Calculated properties

[r²SCAN+rVV10 with PBEsol's Born charges and ε∞] rutile-type TiO2 with 1 Al and 1 Ta substituted on the Ti sublattice per 8-formula-unit cell, lowest arrangement found, (101) film clamped to the lattice of MoO2, space group P1, the ideal rutile cell's axes, single domain at 0 K and fixed strain (remark: this method missed its lab check; for one orientation of the dopants; the cell is polar, so this may be a frozen ferroelectric's response; undoped rutile TiO2 comes out much too soft): ΔD/(ε_0 ΔE) normal to the film between E = ±1 MV/cm = 98.8, induced out-of-plane polarisation at a field of 1 MV/cm, in the stiffer sense = 7.98 μC/cm², energy density ∫E dP on charging to 1 MV/cm in the stiffer of the two out-of-plane directions = 3.64 J/cm³
[r²SCAN+rVV10] 3-atom Bi cluster on bare distorted cubic TaN(100), lowest form found, unreacted with the surface (remark: this method missed its lab check; the slab's magnetism may be an artefact; a cluster changed between flat and heaped in this method; a soft, vacancy-free slab, unlike the real crystal): cluster binding energy per atom vs. separated adatoms on the surface (positive = bound) = 0.36 eV, detachment energy of one atom to an isolated adatom = 0.51 eV, energy released per atom on forming the adsorbed cluster from free gas-phase atoms (positive if exothermic) = 3.06 eV
[DD-PBE0 on HSE06 geometries] beta-Si3N4, titanium interstitial, charge +1, spin 3/2, about S6 symmetry, nucleus: N with 3 Si at 1.71 to 1.73 Å, 4.46 Å from the atom with the most spin, mean of 6 alike: a_iso(¹⁴N) = 0.49 MHz, dipolar hyperfine coupling T of ¹⁴N (A∥ = A_iso + 2T) = 0.10 MHz, ¹⁴N nuclear quadrupole coupling constant = -2.39 MHz, Voronoi atomic spin population ρ = 0.002 electrons
[RPBE//rev-vdW-DF2] CH3C(CH3)N(a) → CH3C(CH2)N(a) + H(a) on CoSi(100)-Co/Si (remark: not checked against measurements): reaction energy for separately adsorbed reactants and products = 0.80 eV
[r²SCAN + T-matrix and Boltzmann transport] zinc-blende GaP, tantalum dopant on a gallium site, neutral, 2 unpaired electrons (remark: this method missed its lab check; leaves out scattering by the defect's spin or reorientation): defect density required to reduce the lattice thermal conductivity by 10% at 300 K = 1.7e+18 cm⁻³, defect density required to reduce the lattice thermal conductivity by 50% at 300 K = 3.4e+19 cm⁻³
[scalar-relativistic MP2] two-atom system of uncharged Ba and Hg in free space, lowest electronic state found, spin-unrestricted (remark: unlike r2SCAN's): net number of unpaired spins at a separation of 0.6 Å = 0.00, net number of unpaired spins at a separation of 2.8 Å = 0.00, net number of unpaired spins at a separation of 3 Å = 0.00
[HISS + one-dimensional multiphonon theory with HSE06 coupling] 4H-SiC in P63mc, molybdenum dopant on a silicon site, on the quasi-cubic site of Si, net spin 0 μB at charge +2 and 1 μB at charge +1 (remark: such values missed their lab check badly, and real capture can be far faster): hole-capture cross section of the +1 charge state at 300 K, direct multiphonon process = 3.2e-19 cm²
[r²SCAN+rVV10] OH-terminated amorphous SiO2 (4.1 OH nm⁻²), full inhibitor layer of pinacolborane (bound by HBpin + H* → BC6H12O2* + H2), 1.45 nm² cell, 2.8 molecules per nm² (remark: one patch of a glass that a learned potential made; sensitive to the site; the slab has a lower form; this layer may not form): widest pinhole diameter upon removal of the most weakly adsorbed molecule = 4.7 Å, θ_vdW = 0.91, maximum gap diameter, d_max = 1.2 Å, average height of each molecule's highest atom above the surface = 4.7 Å
[binary-encounter-Bethe (BEB) theory on Hartree-Fock orbitals with an ωB97M-V threshold] gaseous WBr2, name: tungsten dibromide (remark: not checked against measurements; Hartree-Fock's electronic state may differ from DFT's): rate coefficient for ionization by electron impact (Maxwell–Boltzmann distribution, k_BT_e = 2 eV) = 5e-16 m³/s, rate coefficient for ionization by electron impact (Maxwell–Boltzmann distribution, k_BT_e = 3 eV) = 3.8e-15 m³/s, rate coefficient for ionization by electron impact (Maxwell–Boltzmann distribution, k_BT_e = 5 eV) = 2.3e-14 m³/s, rate coefficient for ionization by electron impact (Maxwell–Boltzmann distribution, k_BT_e = 10 eV) = 1.1e-13 m³/s
[HSE06 on r²SCAN+rVV10 geometries] zinc blende AlN with Zn on 8.33% of the cation sites and Hf on 8.33% of the cation sites, stress-free, one quasi-random Al40Zn4Hf4N48 cell (remark: this method missed its lab check): calculated bandgap energy (counting any defect levels) = 3.1 eV
[PBE0-D3(BJ)//ωB97X-D3(BJ)] gas-phase dissociative electron attachment e⁻ + RuEt → Ru⁻ + C2H5 (remark: not checked against measurements; a species has a lower, rearranged form; an atom's spin-orbit lowering may be too small): thermodynamic threshold (T = 0 K) = 1.28 eV
[scalar-relativistic Hartree-Fock] an isolated pair of neutral Ne and Pb atoms, lowest electronic state found, relative to the separate atoms (remark: not checked against measurements; lacks spin-orbit coupling, which matters here): pair potential V(r) at r = 2.6 Å = 0.219 eV, pair potential V(r) at r = 2.8 Å = 0.108 eV
[r²SCAN+rVV10//rev-vdW-DF2] CH3CCH2 adsorbed on Si-terminated C49-TiSi2(021) (axes a < c < b) (remark: the same calculation in rev-vdW-DF2 missed its lab check): ΔE_form (ref. CH4(g) and H2(g)) = 2.51 eV
[LAK on r²SCAN geometries] amorphous GaZnO_x (Ga/Zn = 1/5), Zn atom (neighbours O at 1.93, 1.94, 1.94 and 2.13 Å; nearest metal Zn at 2.87 Å; 7.24 Å from the defect) at an O vacancy holding one H (charge 0; as H on metal; the missing O was bonded to 1 Ga and 2 Zn; nearest metals Zn at 1.8 Å, Zn at 2.1 Å, Zn at 2.7 Å, Zn at 2.8 Å and Ga at 2.8 Å) (remark: not checked against measurements; a learned potential made the glass; the structure isn't a minimum in HSE06; the isotropic part lacks core polarization; this form is never the stable one in HSE06): isotropic ⁶⁷Zn hyperfine coupling constant = 5.9 MHz, ⁶⁷Zn HFC tensor principal value of least magnitude = 4.9 MHz, intermediate-magnitude principal value of the ⁶⁷Zn hyperfine tensor = 5.2 MHz, principal value of A(⁶⁷Zn) with the largest magnitude = 7.6 MHz
[r²SCAN-D4//ωB97X-D3(BJ)] the gas-phase dissociation Al(SH)3 → Al(SH)2 + SH (remark: not checked against measurements): bond dissociation energy D_0 = 3.81 eV
[DFT-r2SCAN] interstitial H in non-crystalline Ga-Zn oxide of metal ratio Ga:Zn = 5:1, charge +1, as a hydroxyl whose O is bonded to Ga at 1.90 Å, Zn at 1.97 Å, with the next O 1.47 Å from H (remark: a learned potential made the glass; this method's wavenumbers just missed their lab check): ν_O-H (harmonic) = 2449 cm⁻¹, R_O-H = 1.033 Å, net atomic charge of H from Bader analysis = 0.64 e